First-principles data

Task: estimate the r2SCAN + T-matrix and Boltzmann transport result for Al_C in 4H-SiC (space group P6_3mc, No. 186) (4H polytype, hexagonal (h) C site, charge +3, 2 unpaired electrons, Al relaxed off the site, like an interstitial beside a vacancy, no free-carrier scattering, 1e20 defects/cm³, averaged over directions) (remark: this method missed its lab check on dopants that give free carriers; the defect's scattering is probably a little low; leaves out scattering by the defect's spin or reorientation).
Answer: phonon thermal conductivity degradation (T = 300 K) 64 % and 1/κ_defective − 1/κ_pristine at room temperature 4.2 m K/kW